- Sn₄Zn₄Te₃Se₅ (#35), 25% unlike-species pairs, Cmm2 ordering: BEEF-vdW (remark: doubtful: it includes the strain energy of another functional's geometry) formation energy -0.4 eV per atom
- Pd4InSn2Sb (Pmm2): DFT (r2SCAN) formation energy -0.4 eV per atom
- TiAgSi₂ (#129): DFT-PBEsol formation energy -0.3 eV per atom
- CoNiGe₂ (#11): DFT-PBEsol formation energy -0.2 eV per atom